First-principles data

r²SCAN+rVV10 run on Al/Ta co-substituted Pca2₁ Hf0.5Zr0.5O2 (Al on 6.25% of cation sites, Ta on 6.25% of cation sites), film constrained in plane to the (001) net of the polar phase, biaxially strained by -2%, own lowest-energy orientation, alloy modeled by one Hf14Zr14Al2Ta2O64 SQS finished: effective coordination number of Ta = 6.5, mean bond length of Ta = 2.035 Å, effective coordination number of O = 3.3, mean bond length of O = 2.111 Å
r²SCAN+rVV10 run on tetragonal (P42/nmc) HfO2 with Sr on 3.12% of the cation sites and Ta on 6.25% of the cation sites, stress-free, one quasi-random Hf29Ta2SrO64 cell (remark: the tetragonal cell is distorted, and is tetragonal only on average) finished: effective coordination number of Ta = 5.7, mean bond length of Ta = 1.980 Å, effective coordination number of Hf = 6.8, mean bond length of Hf = 2.139 Å, effective coordination number of Sr = 7.9, mean bond length of Sr = 2.430 Å